Simulation summary

a bilayer of H-WSTe (Te-W-S from the bottom) on MoSe2 in AbA AbA stacking (stacking sequence read from the bottom up, capital letters denote anions, lattice-matched by strain) was studied in rev-vdW-DF2 (remark: not checked against measurements; sensitive to the choice of valence shells), where its ΔE relative to AbA BcB stacking equals 67.61 meV per unit cell and its vdW gap d$_{vdW}$ (atomic plane to atomic plane) equals 3.948 Å.

Within r2SCAN+rVV10, 2L WS$_{2}$ (R-type, midpoint of the AbA BcB → AbA CaC path) (anion sites in capitals, lowest plane first, at a biaxial strain of -4%) (remark: not checked against measurements) is found to have a ΔE relative to AbA BcB stacking of 11.64 meV per unit cell and a vdW gap d$_{vdW}$ (atomic plane to atomic plane) of 3.282 Å.